crystal & symmetry & case & functional & result \\
\hline
Mg2Ni3P & P63/mmc, No. 194 & (10-10) surface plane, 12.7 Å film & r²SCAN & mean distance to the nearest neighbour 2.396 Å; distance between the film's outermost nuclei 11.51 Å; shortest distance between two atoms 2.180 Å \\
Y5Si3 & P63/mcm, No. 193 & substitutional Na on the Si site, 16.7% Na & r²SCAN & density of states within about 0.4 eV of the Fermi level 0.745 states/eV per atom \\
ScZrSnC & P-6m2, No. 187 & substitutional N on the C site, 1 in 8 & r²SCAN & substitution energy -2.1 eV \\
Ge2Te3 & R-3m, No. 166 & two-dimensional structure, 1 layer & r2SCAN+rVV10 & mean distance to the nearest neighbour 2.812 Å; height between the outermost atoms 6.827 Å; lattice constant a 3.978 Å \\